Relaxed structures from a DFT study of an N vacancy near the interface of SiO2 on the polar faces of GaN

They can include metastable forms and reference structures, such as a clean host or a free molecule. Learned potentials proposed many of the starting structures, and made any amorphous part.

A periodic cell (Ga79H6N74O73Si33, net moment 1 μB), relaxed in r2SCAN:
265
Lattice="11.4786 0 0 -0.4415 11.4701 0 0.483 -0.349 25.1699" pbc="T T T"
N 8.419 7.255 0.501
N 2.36 8.774 0.579
N 9.384 4.186 0.67
N 6.239 4.913 0.728
N 3.269 5.751 0.712
N 0.125 6.471 0.717
N 4.568 11.08 0.69
N 1.892 0.419 0.846
N 1.019 3.455 0.833
N 10.727 9.553 0.806
N 10.321 1.169 0.88
N 7.191 1.931 0.877
N 7.702 10.354 0.856
N 4.11 2.705 0.978
O 5.45 8.032 0.982
Ga 8.027 5.447 1.251
Ga 1.874 7.059 1.344
Ga 10.259 7.734 1.251
Ga 4.076 9.334 1.295
Ga 1.066 10.039 1.312
Ga 6.726 0.118 1.386
Ga 3.708 0.86 1.389
Ga 8.983 2.422 1.409
Ga 2.773 3.987 1.43
Ga 11.126 4.727 1.358
Ga 5.02 6.231 1.402
Ga 7.218 8.571 1.399
Ga 0.58 1.673 1.475
Ga 5.879 3.194 1.511
Ga 9.458 10.873 1.477
N 8.061 5.499 3.242
N 10.254 7.77 3.243
N 11.146 4.716 3.314
N 4.988 6.25 3.338
N 1.896 7.026 3.3
N 7.207 8.543 3.334
N 4.095 9.313 3.296
N 1.02 10.06 3.295
N 6.755 0.126 3.358
N 3.67 0.893 3.366
N 0.585 1.674 3.403
N 8.954 2.435 3.366
N 5.872 3.197 3.428
N 2.768 3.981 3.363
N 9.421 10.842 3.406
Ga 0.113 6.512 3.923
Ga 1.903 0.368 3.976
Ga 10.291 1.168 4.013
Ga 7.193 1.903 4.007
Ga 4.086 2.681 4.007
Ga 1.001 3.466 3.992
Ga 9.374 4.234 3.955
Ga 6.322 4.995 3.99
Ga 3.222 5.76 3.978
Ga 8.517 7.258 3.956
Ga 5.419 8.049 3.953
Ga 2.346 8.814 3.961
Ga 10.745 9.539 3.952
Ga 7.642 10.33 3.992
Ga 4.546 11.082 3.983
N 1.889 0.379 5.932
N 7.175 1.919 5.947
N 0.997 3.46 5.927
N 9.37 4.242 5.909
N 6.309 5.001 5.936
N 3.231 5.759 5.918
N 0.123 6.518 5.892
N 8.509 7.271 5.916
N 5.429 8.045 5.924
N 2.346 8.825 5.922
N 10.744 9.555 5.909
N 7.637 10.327 5.945
N 4.547 11.093 5.949
N 10.285 1.163 5.965
N 4.078 2.697 5.959
Ga 8.94 2.451 6.541
Ga 11.146 4.726 6.538
Ga 1.905 7.034 6.522
Ga 6.756 0.133 6.582
Ga 3.648 0.894 6.564
Ga 0.591 1.672 6.572
Ga 5.859 3.216 6.564
Ga 2.748 3.991 6.569
Ga 8.057 5.505 6.604
Ga 4.988 6.269 6.591
Ga 10.271 7.79 6.553
Ga 7.191 8.547 6.584
Ga 4.112 9.31 6.588
Ga 1.011 10.079 6.59
Ga 9.417 10.821 6.557
N 1.928 7.043 8.45
N 6.764 0.14 8.539
N 3.639 0.902 8.518
N 0.603 1.67 8.532
N 8.921 2.455 8.472
N 5.842 3.229 8.512
N 2.714 4.01 8.509
N 11.138 4.713 8.484
N 10.262 7.798 8.505
N 7.198 8.557 8.55
N 9.435 10.813 8.507
N 8.033 5.507 8.568
N 4.989 6.271 8.553
N 4.126 9.315 8.565
N 1.013 10.092 8.569
Ga 10.266 1.175 9.029
Ga 0.158 6.519 9.014
Ga 7.163 1.95 9.141
Ga 4.047 2.728 9.072
Ga 9.371 4.22 9.144
Ga 4.543 11.133 9.136
Ga 1.903 0.398 9.238
Ga 0.973 3.46 9.199
Ga 3.213 5.771 9.193
Ga 8.511 7.284 9.212
Ga 5.46 8.028 9.22
Ga 2.333 8.795 9.157
Ga 10.744 9.544 9.222
Ga 7.674 10.342 9.179
Ga 6.264 4.984 9.253
N 10.228 1.19 10.906
N 0.223 6.526 10.879
N 3.982 2.766 10.955
N 7.122 1.964 11.089
N 9.352 4.213 11.086
N 3.224 5.77 11.117
N 2.37 8.804 11.109
N 7.738 10.372 11.128
N 4.53 11.158 11.121
N 0.895 3.436 11.225
N 8.506 7.276 11.188
N 5.483 8.057 11.242
N 1.923 0.413 11.298
N 6.212 4.963 11.268
N 10.786 9.493 11.262
Ga 4.126 9.347 11.495
Ga 11.101 4.852 11.621
Ga 6.797 0.167 11.706
Ga 3.742 1.055 11.745
Ga 0.428 1.58 11.721
Ga 8.916 2.422 11.679
Ga 5.715 3.128 11.734
Ga 10.347 7.602 11.684
Ga 9.534 10.914 11.694
Ga 2.715 4.004 11.806
Ga 8.012 5.458 11.784
Ga 1.891 7.004 11.802
Ga 7.269 8.624 11.9
Ga 1.09 10.04 11.93
Ga 4.91 6.276 11.975
O 10.622 6.069 13.068
O 10.954 0.342 13.203
O 4.88 2.082 13.216
H 2.727 3.944 13.332
H 1.678 6.939 13.311
O 6.643 -0.147 13.449
O 8.928 2.003 13.444
O 8.169 5.347 13.579
O 7.402 8.951 13.695
O 1.439 9.78 13.681
O 4.793 6.406 13.8
Si 9.816 0.944 14.269
Si 9.596 5.607 14.256
Si 7.067 10.371 14.412
Si 4.96 2.472 14.814
O 8.492 11.135 14.763
O 6.049 3.693 14.877
O 10.133 4.263 14.948
O 3.16 8.116 14.925
O 3.534 10.686 14.932
Si 2.375 9.531 14.952
Si 3.925 6.706 15.131
O 2.81 5.519 15.33
O 9.629 6.843 15.304
O 3.514 2.948 15.36
O 10.57 1.701 15.483
O 5.453 1.239 15.721
O 0.977 3.523 15.668
O 6.083 10.26 15.712
Si 10.889 3.231 15.93
Si 2.482 4.056 15.937
Si 4.729 11.125 15.949
O 7.357 5.89 16.052
Si 6.765 4.362 16.172
O 1.535 9.616 16.32
Si 8.514 6.986 16.454
O 4.774 6.818 16.551
O 8.181 8.566 16.649
O 7.899 3.344 16.702
O 10.485 9.929 16.841
O 5.611 4.477 17.313
O 10.351 3.406 17.467
O 2.579 4.155 17.527
Si 0.468 9.618 17.506
Si 9.008 9.703 17.477
O 4.195 10.89 17.453
O 8.089 11.022 17.662
Si 5.249 5.967 17.87
O 9.095 6.531 17.896
Si 8.821 3.254 18.042
O 0.454 8.171 18.26
O 0.879 10.787 18.568
O 6.578 6.458 18.713
O 8.588 1.866 18.814
Si 2.704 4.913 18.929
O 4.032 5.853 18.924
Si 4.853 -0.082 18.975
Si 7.99 0.376 18.966
O 9.359 9.254 19.003
O 6.398 0.37 19.093
O 8.349 4.403 19.093
Si 8.117 6.01 19.081
O 1.417 5.85 19.227
O 3.963 1.247 19.262
Si 0.938 7.356 19.579
O 4.014 10.132 19.934
O 2.854 3.711 19.979
Si 1.169 -0.116 20.088
O 1.585 1.44 20.242
O 2.216 8.141 20.169
Si 3.061 2.142 20.28
O 8.114 11.136 20.317
Si 9.389 10.152 20.36
O 8.578 6.635 20.495
O 10.676 11.111 20.532
O 11.193 7.223 20.663
Si 2.88 9.441 20.874
O 1.703 10.537 21.084
Si 9.73 7.424 21.323
O 9.376 8.999 21.478
O 3.836 2.202 21.692
O 5.458 0.175 22.3
O 3.423 8.944 22.309
Si 5.593 6.786 22.671
Si 4.779 1.526 22.801
O 9.627 6.882 22.878
O 5.047 5.116 23.291
O 11.05 4.633 23.496
O 1.33 7.563 23.457
O 1.149 0.885 23.642
O 9.916 2.197 23.587
O 5.785 2.556 23.564
O 8.386 4.289 23.559
O 2.346 4.902 23.632
O 6.981 6.423 23.647
Si 2.653 8.464 23.738
Ga 5.448 10.495 23.67
O 7.612 -0.293 23.838
O 3.959 7.153 23.8
O 7.971 8.657 23.792
O 9.782 10.591 23.809
Ga 0.79 5.885 23.921
Si 8.432 7.125 23.95
O 1.992 10.007 23.932
O 3.723 0.986 23.961
Si 9.829 3.736 24.008
Ga 6.62 4.171 23.957
Ga 10.887 0.788 24.081
Si 3.691 5.548 24.134
Si 2.397 0.107 24.245
Si 8.311 10.159 24.252
H 7.636 1.537 25.023
H 1.532 3.081 24.979
H 11.176 9.301 24.956
H 4.683 2.362 25.131

A periodic cell (Ga79H6N74O73Si33, charge -1), relaxed in r2SCAN:
265
Lattice="11.4786 0 0 -0.4415 11.4701 0 0.483 -0.349 25.1699" pbc="T T T"
N 8.41 7.256 0.507
N 2.364 8.789 0.572
N 9.38 4.213 0.689
N 6.244 4.913 0.736
N 3.261 5.798 0.719
N 0.122 6.494 0.739
N 1.027 3.487 0.838
N 10.731 9.577 0.808
N 4.559 11.09 0.806
N 1.904 0.446 0.851
N 10.338 1.216 0.892
N 7.194 1.939 0.874
N 7.722 10.394 0.861
N 4.107 2.723 0.966
O 5.458 8.054 1.031
Ga 10.248 7.754 1.243
Ga 8.01 5.465 1.254
Ga 1.885 7.07 1.336
Ga 4.084 9.356 1.298
Ga 1.075 10.063 1.301
Ga 6.712 0.125 1.371
Ga 3.726 0.871 1.403
Ga 8.976 2.445 1.406
Ga 2.789 4.028 1.411
Ga 11.125 4.749 1.361
Ga 5.024 6.241 1.377
Ga 7.229 8.601 1.385
Ga 0.6 1.703 1.478
Ga 5.878 3.202 1.504
Ga 9.473 10.911 1.473
N 10.255 7.789 3.246
N 11.148 4.732 3.323
N 8.063 5.515 3.256
N 4.994 6.261 3.337
N 1.895 7.044 3.306
N 7.216 8.564 3.334
N 4.09 9.313 3.324
N 1.025 10.077 3.294
N 6.768 0.142 3.372
N 3.665 0.918 3.393
N 0.59 1.693 3.411
N 8.953 2.453 3.372
N 5.871 3.206 3.43
N 2.773 4 3.359
N 9.431 10.864 3.409
Ga 0.115 6.53 3.914
Ga 5.425 8.059 3.939
Ga 10.749 9.556 3.943
Ga 1.906 0.384 3.976
Ga 10.295 1.19 4.007
Ga 7.193 1.914 4.004
Ga 4.085 2.7 4.006
Ga 1.01 3.486 3.986
Ga 9.374 4.25 3.953
Ga 6.32 5.006 3.981
Ga 3.227 5.78 3.967
Ga 8.517 7.275 3.951
Ga 2.346 8.826 3.964
Ga 7.648 10.349 3.985
Ga 4.551 11.094 3.96
N 1.888 0.389 5.939
N 1 3.473 5.929
N 9.372 4.252 5.915
N 6.31 5.01 5.938
N 3.232 5.771 5.918
N 0.123 6.529 5.894
N 8.511 7.282 5.92
N 5.434 8.054 5.926
N 2.343 8.836 5.932
N 10.746 9.566 5.91
N 7.643 10.337 5.949
N 4.549 11.103 5.948
N 10.287 1.176 5.967
N 7.176 1.931 5.953
N 4.079 2.711 5.967
Ga 8.941 2.461 6.536
Ga 11.148 4.738 6.531
Ga 1.905 7.044 6.517
Ga 10.272 7.801 6.546
Ga 9.419 10.833 6.549
Ga 6.757 0.142 6.57
Ga 3.652 0.903 6.552
Ga 0.593 1.684 6.566
Ga 5.861 3.227 6.56
Ga 2.751 4.004 6.563
Ga 8.057 5.515 6.596
Ga 4.99 6.279 6.581
Ga 7.193 8.557 6.577
Ga 4.116 9.32 6.575
Ga 1.011 10.089 6.587
N 6.765 0.145 8.537
N 3.639 0.908 8.515
N 0.604 1.676 8.533
N 8.922 2.459 8.472
N 5.844 3.235 8.514
N 2.715 4.017 8.509
N 11.139 4.72 8.483
N 1.927 7.048 8.451
N 10.263 7.804 8.505
N 9.436 10.819 8.507
N 8.033 5.512 8.568
N 4.989 6.276 8.552
N 7.199 8.562 8.551
N 4.127 9.318 8.564
N 1.013 10.097 8.572
Ga 10.267 1.18 9.023
Ga 0.158 6.525 9.009
Ga 7.164 1.954 9.134
Ga 4.047 2.733 9.064
Ga 9.372 4.224 9.136
Ga 4.544 11.138 9.124
Ga 1.905 0.403 9.23
Ga 0.974 3.466 9.191
Ga 6.263 4.989 9.246
Ga 3.214 5.777 9.187
Ga 8.512 7.288 9.205
Ga 5.46 8.031 9.212
Ga 2.334 8.8 9.151
Ga 10.744 9.55 9.215
Ga 7.674 10.348 9.171
N 10.229 1.191 10.905
N 0.22 6.527 10.878
N 3.98 2.767 10.951
N 7.121 1.963 11.088
N 9.353 4.21 11.08
N 3.223 5.771 11.113
N 2.369 8.804 11.108
N 7.737 10.372 11.124
N 4.53 11.159 11.113
N 0.897 3.438 11.222
N 8.507 7.273 11.188
N 5.481 8.054 11.243
N 1.923 0.411 11.3
N 6.21 4.963 11.266
N 10.784 9.492 11.259
Ga 4.126 9.348 11.484
Ga 11.101 4.849 11.615
Ga 6.794 0.165 11.698
Ga 3.742 1.054 11.739
Ga 0.431 1.582 11.708
Ga 8.916 2.421 11.675
Ga 5.713 3.126 11.725
Ga 10.345 7.603 11.677
Ga 9.533 10.913 11.688
Ga 2.715 4.005 11.802
Ga 8.012 5.454 11.775
Ga 1.89 7.003 11.797
Ga 7.268 8.623 11.889
Ga 1.087 10.037 11.927
Ga 4.907 6.273 11.974
O 10.625 6.046 13.071
O 10.946 0.329 13.202
O 4.867 2.058 13.206
H 2.728 3.949 13.328
H 1.676 6.921 13.305
O 6.639 -0.159 13.44
O 8.926 1.996 13.441
O 8.171 5.311 13.568
O 7.402 8.939 13.686
O 1.411 9.746 13.68
O 4.772 6.371 13.804
Si 9.809 0.931 14.263
Si 9.593 5.584 14.252
Si 7.062 10.358 14.401
Si 4.942 2.439 14.806
O 8.481 11.125 14.758
O 6.035 3.657 14.87
O 3.137 8.078 14.921
Si 2.357 9.495 14.945
O 3.522 10.645 14.909
O 10.125 4.251 14.971
Si 3.908 6.673 15.137
O 3.494 2.912 15.347
O 9.608 6.829 15.289
O 2.8 5.482 15.361
O 10.56 1.682 15.484
O 5.429 1.203 15.711
O 0.962 3.5 15.696
O 6.074 10.234 15.696
Si 10.872 3.208 15.947
Si 4.712 11.086 15.932
Si 2.475 4.014 15.961
O 7.338 5.861 16.027
Si 6.748 4.334 16.163
O 1.526 9.579 16.318
Si 8.493 6.955 16.442
O 4.76 6.798 16.551
O 8.162 8.534 16.648
O 7.879 3.318 16.7
O 10.477 9.878 16.824
O 5.589 4.451 17.296
O 4.174 10.832 17.428
O 10.323 3.363 17.481
Si 0.456 9.572 17.504
Si 9.001 9.668 17.469
O 2.594 4.073 17.55
O 8.091 10.994 17.651
Si 5.229 5.937 17.868
O 9.078 6.48 17.872
Si 8.789 3.218 18.049
O 0.442 8.119 18.249
O 0.862 10.754 18.553
O 6.564 6.433 18.688
O 8.537 1.829 18.815
O 4.015 5.81 18.919
Si 4.825 -0.141 18.955
Si 7.97 0.325 18.961
Si 2.708 4.844 18.953
O 9.36 9.224 18.992
O 6.379 0.281 19.074
O 8.323 4.373 19.095
Si 8.097 5.983 19.071
O 3.962 1.207 19.211
O 1.403 5.773 19.211
Si 0.92 7.282 19.564
O 3.945 10.08 19.902
O 2.885 3.653 20.013
Si 1.155 -0.147 20.077
O 2.207 8.06 20.138
O 1.639 1.383 20.277
Si 3.125 2.081 20.307
Si 9.392 10.126 20.349
O 8.091 11.08 20.31
O 8.561 6.638 20.46
O 10.642 11.14 20.481
O 11.179 7.147 20.648
Si 2.825 9.375 20.852
O 1.621 10.434 21.067
Si 9.721 7.382 21.319
O 9.435 8.974 21.462
O 3.978 2.09 21.666
O 5.452 -0.021 22.239
O 3.349 8.898 22.291
Si 5.622 7.551 22.741
Si 4.911 1.372 22.792
O 9.572 6.811 22.845
Ga 5.63 10.102 23.348
O 4.988 4.794 23.424
O 5.997 2.341 23.519
O 11.045 4.67 23.522
O 1.301 7.6 23.495
O 9.889 2.265 23.594
O 8.355 4.412 23.621
O 2.353 4.984 23.634
O 1.196 0.951 23.663
O 6.854 6.666 23.665
O 4.031 7.167 23.788
Si 2.635 8.478 23.767
O 8.211 8.699 23.802
O 9.828 10.7 23.814
O 7.167 11.126 23.792
O 3.791 0.957 23.948
Ga 6.572 4.084 23.933
Ga 0.804 5.908 23.945
Si 8.398 7.116 23.942
O 2.001 10.035 23.934
Si 9.802 3.803 24.029
Ga 10.922 0.888 24.089
Si 3.769 5.534 24.097
Si 2.439 0.137 24.247
Si 8.37 10.216 24.256
H 7.606 1.546 25.019
H 1.539 3.112 24.984
H 11.178 9.327 24.958
H 4.659 2.342 25.118

A periodic cell (Ga79H6N74O73Si33, charge -1), relaxed in r2SCAN:
265
Lattice="11.4786 0 0 -0.4415 11.4701 0 0.483 -0.349 25.1699" pbc="T T T"
N 2.272 8.874 0.414
N 8.419 7.242 0.479
N 4.553 11.083 0.597
N 9.356 4.219 0.655
N 6.239 4.889 0.689
N 3.223 5.776 0.658
N 0.103 6.504 0.672
O 5.399 8.073 0.651
N 1.856 0.49 0.813
N 7.172 1.931 0.842
N 0.991 3.502 0.804
N 10.68 9.595 0.784
N 7.711 10.391 0.808
N 10.295 1.229 0.861
N 4.091 2.742 0.918
Ga 10.253 7.761 1.242
Ga 3.691 0.901 1.329
Ga 11.1 4.766 1.342
Ga 7.994 5.457 1.261
Ga 1.858 7.082 1.258
Ga 3.962 9.416 1.29
Ga 0.989 10.124 1.315
Ga 6.713 0.128 1.357
Ga 8.947 2.461 1.409
Ga 2.744 4.018 1.399
Ga 4.976 6.14 1.365
Ga 7.284 8.602 1.363
Ga 0.543 1.739 1.484
Ga 5.862 3.188 1.497
Ga 9.443 10.936 1.477
N 8.041 5.514 3.231
N 1.877 7.059 3.222
N 10.231 7.795 3.214
N 4.068 9.317 3.222
N 6.73 0.139 3.311
N 3.659 0.906 3.3
N 2.752 3.999 3.325
N 11.127 4.741 3.288
N 4.975 6.276 3.272
N 7.17 8.557 3.265
N 1 10.089 3.26
N 0.564 1.7 3.393
N 8.93 2.457 3.35
N 5.85 3.209 3.401
N 9.4 10.869 3.387
Ga 3.195 5.786 3.943
Ga 0.099 6.536 3.903
Ga 8.496 7.271 3.942
Ga 5.398 8.059 3.932
Ga 2.313 8.823 3.941
Ga 10.719 9.56 3.946
Ga 1.894 0.397 3.963
Ga 10.27 1.194 4.018
Ga 7.172 1.918 3.999
Ga 4.065 2.696 3.991
Ga 0.986 3.496 3.987
Ga 9.36 4.253 3.956
Ga 6.304 5.007 3.979
Ga 7.617 10.349 3.976
Ga 4.527 11.103 3.961
N 1.881 0.39 5.903
N 7.16 1.926 5.926
N 4.066 2.701 5.93
N 0.988 3.473 5.91
N 9.36 4.251 5.897
N 6.292 5.01 5.912
N 3.219 5.77 5.876
N 0.114 6.53 5.862
N 8.494 7.284 5.888
N 5.416 8.053 5.878
N 2.334 8.833 5.88
N 10.732 9.565 5.886
N 7.623 10.333 5.913
N 4.532 11.098 5.905
N 10.273 1.174 5.951
Ga 8.925 2.459 6.542
Ga 11.137 4.74 6.535
Ga 1.896 7.044 6.513
Ga 10.259 7.799 6.544
Ga 6.74 0.138 6.574
Ga 3.639 0.899 6.562
Ga 0.582 1.681 6.568
Ga 5.844 3.223 6.562
Ga 2.742 4 6.559
Ga 8.043 5.515 6.596
Ga 4.972 6.279 6.583
Ga 7.175 8.555 6.578
Ga 4.1 9.316 6.574
Ga 1.004 10.088 6.581
Ga 9.403 10.829 6.551
N 1.925 7.045 8.431
N 6.755 0.138 8.516
N 3.637 0.896 8.502
N 0.596 1.67 8.516
N 8.913 2.454 8.463
N 5.835 3.23 8.502
N 2.715 4.005 8.493
N 11.134 4.717 8.471
N 4.981 6.277 8.533
N 10.254 7.798 8.489
N 7.186 8.556 8.53
N 4.122 9.31 8.521
N 1.015 10.087 8.543
N 9.43 10.813 8.491
N 8.025 5.508 8.552
Ga 10.261 1.173 9.027
Ga 0.157 6.525 9.01
Ga 7.154 1.944 9.14
Ga 4.043 2.717 9.077
Ga 9.365 4.22 9.137
Ga 1.9 0.389 9.232
Ga 0.972 3.458 9.191
Ga 3.21 5.77 9.184
Ga 8.498 7.285 9.207
Ga 5.439 8.04 9.246
Ga 2.352 8.799 9.172
Ga 10.749 9.545 9.213
Ga 7.665 10.34 9.166
Ga 4.536 11.106 9.153
Ga 6.254 4.99 9.252
N 10.229 1.181 10.905
N 0.218 6.514 10.875
N 3.981 2.746 10.961
N 7.13 1.955 11.086
N 9.355 4.201 11.073
N 3.228 5.754 11.104
N 2.382 8.792 11.096
N 7.737 10.361 11.11
N 4.539 11.138 11.103
N 0.902 3.425 11.208
N 8.514 7.26 11.187
N 5.483 8.043 11.233
N 10.79 9.488 11.248
N 1.919 0.393 11.285
N 6.214 4.946 11.264
Ga 11.107 4.834 11.608
Ga 6.782 0.147 11.682
Ga 3.746 1.015 11.736
Ga 0.436 1.567 11.714
Ga 8.919 2.41 11.68
Ga 5.716 3.11 11.733
Ga 10.351 7.605 11.667
Ga 9.533 10.898 11.685
Ga 2.718 3.994 11.801
Ga 8.014 5.443 11.776
Ga 1.901 7.007 11.783
Ga 4.119 9.345 11.795
Ga 7.255 8.611 11.875
Ga 1.111 10.013 11.916
Ga 4.915 6.28 11.958
O 10.662 5.995 13.083
O 10.958 0.318 13.203
O 4.89 2.057 13.227
H 2.712 3.949 13.33
H 1.696 6.89 13.292
O 6.715 -0.084 13.451
O 8.975 2.025 13.459
O 8.194 5.289 13.573
O 7.44 8.97 13.668
O 1.413 9.729 13.691
O 4.797 6.333 13.804
Si 9.838 0.936 14.267
Si 9.617 5.562 14.252
Si 7.102 10.384 14.387
Si 4.969 2.414 14.823
O 8.516 11.138 14.799
O 6.074 3.622 14.909
O 3.168 8.06 14.948
Si 2.381 9.473 14.934
O 10.126 4.258 15.043
O 3.527 10.639 14.964
Si 3.943 6.657 15.131
O 9.627 6.832 15.27
O 3.525 2.906 15.37
O 2.828 5.48 15.388
O 10.6 1.675 15.496
O 0.989 3.503 15.728
O 6.112 10.227 15.682
O 5.427 1.182 15.761
Si 4.746 11.055 15.949
Si 10.901 3.197 15.969
Si 2.506 4.008 15.968
O 7.385 5.826 16.059
Si 6.794 4.298 16.187
O 1.555 9.543 16.321
Si 8.535 6.936 16.438
O 4.812 6.776 16.55
O 7.918 3.28 16.741
O 8.191 8.511 16.678
O 10.517 9.845 16.874
O 5.647 4.43 17.336
O 10.369 3.324 17.52
Si 0.515 9.564 17.517
Si 9.031 9.642 17.492
O 4.275 10.735 17.471
O 2.638 4.07 17.564
O 8.123 10.969 17.698
Si 5.292 5.929 17.862
O 9.14 6.464 17.87
Si 8.835 3.194 18.078
O 0.556 8.145 18.334
O 0.928 10.771 18.542
O 6.62 6.432 18.704
O 8.572 1.815 18.868
O 4.088 5.812 18.934
Si 4.887 -0.202 18.979
Si 8.015 0.308 19.005
Si 2.789 4.835 18.957
O 9.388 9.194 19.022
O 8.379 4.364 19.12
Si 8.156 5.972 19.062
O 6.424 0.256 19.164
O 3.984 1.133 19.174
O 1.497 5.769 19.262
Si 1.023 7.274 19.621
O 2.991 3.631 20.009
O 4.028 10.049 20.002
Si 1.211 -0.143 20.059
O 1.692 1.386 20.282
Si 3.19 2.051 20.259
O 2.294 8.025 20.287
Si 9.452 10.114 20.36
O 8.152 11.067 20.355
O 8.614 6.641 20.457
O 10.704 11.128 20.476
O 11.255 7.114 20.672
Si 2.882 9.381 20.944
O 1.676 10.445 21.066
Si 9.79 7.375 21.294
O 9.525 8.964 21.482
O 4.093 2.013 21.593
O 5.321 -0.176 22.436
O 3.297 8.96 22.484
Si 4.889 1.323 22.808
O 9.644 6.787 22.826
O 4.949 4.55 23.429
O 6.061 2.205 23.511
O 11.058 4.619 23.494
O 2.363 5.148 23.483
O 1.114 7.683 23.46
O 9.746 2.277 23.567
O 8.338 4.485 23.591
O 6.903 6.696 23.638
O 1.103 1.208 23.68
Ga 5.548 10.246 23.748
O 7.188 11.088 23.75
O 4.309 7.022 23.799
Si 2.274 8.731 23.767
O 8.248 8.671 23.777
O 1.62 10.222 23.831
O 9.839 10.727 23.753
O 3.684 1.041 23.92
Ga 6.589 3.971 23.91
Ga 0.764 5.926 23.89
Si 8.491 7.081 23.918
Si 9.771 3.817 24.006
Si 3.812 5.461 24.034
Si 5.72 7.787 24.032
Ga 10.835 0.949 24.069
Si 2.291 0.3 24.227
Si 8.409 10.201 24.211
H 11.123 9.359 24.937
H 7.597 1.551 24.986
H 1.476 3.086 24.951
H 4.64 2.403 25.072
